Simulation summary

[rev-vdW-DF2] ScPdSn (#216), cell parameters taken from ScNiSn: theoretical band gap = 0.00 eV
[RS-DDH+SOC] silver lanthanum molybdate (LaAgMo2O8) (#82), at 10 gigapascals: theoretical band gap = 3.78 eV
[WC] SnCdS2 (#156): theoretical band gap = 0.86 eV
[PBEsol] In4Ga2As3Sb3 (#156), [1-100] axis strained uniaxially by -1%: theoretical band gap = 0.00 eV